{"compound": "clean θ-TaN(0001) (Ta-terminated)", "system": "ordered monolayer of the thiol C12H26S (R-SH → RS* + ½ H2, R = dodecyl), grafting density 5.38 molecules/nm², 2 per simulation cell", "method": "BEEF-vdW on rev-vdW-DF2 geometries", "remark": "not checked against measurements", "Φ_bare [eV]": 5.25}
{"compound": "N_O with added H near the a-SiO2/a-InGaZnO4 interface", "system": "distance from interface 1 into the amorphous SiO2: 1.3 Å", "method": "HSE06", "remark": "one site in one model; the passivant doesn't stay bonded at the defect; this method missed its lab check", "+1/0 CTL referenced to the VBM of amorphous InGaZnO4 [eV]": 0.46}
{"compound": "gaseous Ni(C7H14NS2)2 (C7H14NS2 has SMILES CCCCN(CC)C(=S)[S-])", "system": "from the crystal, s.g. P21/c, 2 f.u./primitive cell", "method": "rev-vdW-DF2", "lowest harmonic frequency [1/cm]": 11}
{"compound": "SiH2I2(ads) → SiH2I(ads) + I(ads) on iPr-amd-precovered (1.3 nm⁻²) Co/Si-terminated CoSi(100)", "system": "1.56 nm² cell, iPr-amd: N,N'-diisopropylacetamidinate", "method": "rev-vdW-DF2", "length of the breaking Si-I bond in the transition state [Å]": 3.36, "magnitude of the imaginary frequency at the transition state in the rigid-slab approximation [1/cm]": 113, "net atomic Bader charges summed over the adsorbate in the transition state [e]": -0.48, "zero-point vibrational energy correction to the forward reaction barrier [eV]": -0.02}
{"compound": "hydroxylated β-Ga2O3(010) surface (5.8 terminal OH nm⁻², 5.8 bridging OH nm⁻²)", "system": "reaction O-ZnCl* + H2O → O-Zn(OH)* + HCl (co-reactant's ligand exchange; following O-H* + ZnCl2 → O-ZnCl* + HCl; the grafted Zn is bonded to one O and two OH of the surface), 1.37 nm² simulation cell", "method": "rev-vdW-DF2//r2SCAN+rVV10", "remark": "not checked against measurements; the reference surface relaxed to a lower form", "adsorption energy before reaction (negative if bound) [eV]": -0.71, "reaction energy from separated reactants to separated products [eV]": 0.92, "reaction energy for the lowest-energy site found, between separated reactants and separated products [eV]": 0.70, "reaction energy from separated reactants to adsorbed products, before desorption [eV]": 0.67, "desorption energy of the gas-phase product [eV]": 0.24}
{"compound": "V_Si near the interface of SiO2 on strain-relaxed Si0.25Ge0.75(001)", "system": "d = 2.4 Å from interface 1 into Si0.25Ge0.75, Ge_2Si_2 coordination, Fermi level at the Si0.25Ge0.75 valence-band maximum, Si reference", "method": "HSE06", "remark": "one site in one model; not checked against measurements", "E_form(q = 0) [eV]": 3.06}
{"compound": "amorphous In-Zn oxide (In:Zn = 1:5)", "system": "O atom (bonded to 1 In and 3 Zn; 3.63 Å from the defect) at interstitial H (charge -1; as a hydroxyl; nearest metals Zn at 2.4 Å, Zn at 2.4 Å, Zn at 2.5 Å, Zn at 2.6 Å and Zn at 2.6 Å)", "method": "HSE06 on r2SCAN geometries", "remark": "such values missed their lab check; a learned potential made the glass; it may ionize in a larger cell; metals trap two of the electrons, and in HSE06 such forms are almost never as stable as charge +1; includes a lasting rearrangement of the glass", "C_Q(¹⁷O) [MHz]": -2.55}
{"compound": "first transition state in the aqueous oxidation of the Ge-Ge bond of Ge(OGeH3)2(GeH3)-GeH3 (a cluster model of germanium under its native oxide) by H2O2", "system": "3 further explicit waters, etchant at 1 mol/L, multistep oxidation; at this point: Ge-O forms and 2 H transfers", "method": "ωB97M-V/SMD//B3LYP-D4", "Wiberg bond index (WBI) for the Ge-Ge bond to the departing group": 0.91, "IAO partial charge of the central Ge [e]": 0.88, "IAO charge q(Ge) of the leaving atom [e]": 0.24, "Wiberg bond index of the forming Ge–O bond": 0.35}
{"compound": "amorphous Ga-Zn-O with Ga:Zn = 2:1", "system": "O atom (bonded to 2 Ga and 1 Zn; 3.14 Å from the defect) at an O vacancy holding one H (charge +1; as H on metal; the missing O was bonded to 2 Ga and 1 Zn; nearest metals Ga at 1.6 Å, Zn at 2.4 Å, Ga at 2.4 Å, Ga at 3.1 Å and Ga at 3.1 Å)", "method": "HSE06 on r2SCAN geometries", "remark": "such values missed their lab check; a learned potential made the glass", "C_Q(¹⁷O) [MHz]": 4.99}
{"compound": "uncovered (110) face of tungsten", "system": "O atom (bonded to H and O, and to W of the surface) of intact adsorbed H2O2, θ = 0.88 nm⁻²", "method": "r2SCAN ΔSCF on r2SCAN+rVV10 geometries", "remark": "not checked against measurements; at best metastable, as a reacted form is lower", "O 1s core-level shift relative to O bonded to H and O in gas-phase H2O2 (adsorbate-free surface's work function added) [eV]": -2.85, "initial-state part of the O 1s shift (relative to O bonded to H and O in gaseous H2O2, after adding the adsorbate-free surface's work function) [eV]": 2.09, "final-state (screening) part of the O 1s shift (relative to O bonded to H and O in gaseous H2O2, after adding the adsorbate-free surface's work function) [eV]": -4.94}
{"compound": "Ga7AlAs8", "space_group": "F-43m", "system": "interstitial Cl, an ordered alloy, with the pure elements as reservoirs", "method": "rev-vdW-DF2 with HSE06 band edges", "remark": "a lower state may be missing; not checked against measurements", "formation energy (EF = Eg/2) [eV]": 1.41, "ground-state defect charge for EF − EV = Eg/2 [e]": 1}
{"compound": "amorphous Ni60Nb40 with one Ni atom replaced by In", "system": "unweighted average over sites", "method": "PBEsol on r2SCAN geometries", "remark": "not checked against measurements; a learned potential made the glass; only 1 site gave a value; sites were chosen for an easy hop of the host's atom", "binding energy with an adjacent nickel vacancy, positive when binding is favorable [eV]": 0.22, "migration barrier into a neighboring Ni vacancy [eV]": 0.11}
{"compound": "hydroxylated bixbyite Y2O3(111) surface with 3.1 bridging OH groups per nm²", "system": "surface O atom (bonded to H and 3 Y; 0.6 Å below the adsorbate-free surface's top heavy atom) beside reacted acetic acid (split into C2H3O2 (on Y) and H (on O)), θ = 0.52 nm⁻²", "method": "HSE06 ΔSCF on r2SCAN+rVV10 geometries", "remark": "its lab check passed, but had no case like this; other products may be lower", "EB(O 1s) (adsorbate-free surface E_vac = 0, calibrated to one experimental line) [eV]": 535.72, "O 1s relative binding energy (substrate line set to zero) [eV]": 2.91}
{"compound": "zinc-blende GaAs", "space_group": "F-43m", "system": "Se on As's site next to a vacancy of Ga, charge -1, spin 1/2, about Cs symmetry, nucleus: As with 4 Ga at 2.45 to 2.47 Å, 4.16 Å from the atom with the most spin, mean of 2 alike", "method": "PBEsol on HSE06 geometries", "remark": "probably depends on the cell's size; rough, as it's sensitive to the k-mesh", "CQ(⁷⁵As) [MHz]": 10.3}
{"compound": "O interstitial in amorphous In-Ga-Zn-O (In:Ga:Zn = 1:2:1)", "system": "where the defect of charge 0 is a peroxide species, first O coordinated to Ga at 1.87 Å and Zn at 2.22 Å, second to Zn at 1.96 Å and In at 2.15 Å", "method": "DD-PBE0", "remark": "a learned potential made the glass; not checked against measurements, and a related check on crystals missed; a single hole may be bound too weakly; one site in one model; includes a lasting rearrangement of the glass", "effective Hubbard correlation energy U of the defect [eV]": -0.66}
{"compound": "YAl3N4", "space_group": "Cm", "system": "substitutional Be impurity at the Al site, alloy with ordered site occupancy, 2a crystallographic site with 4 adjacent nitrogen atoms, 1.92 Å away on average", "method": "r2SCAN with HSE06 band edges", "remark": "such peaks were too low in GaN; this method missed its lab check on levels", "emission peak energy for radiative electron capture in charge state 0 [eV]": 1.77}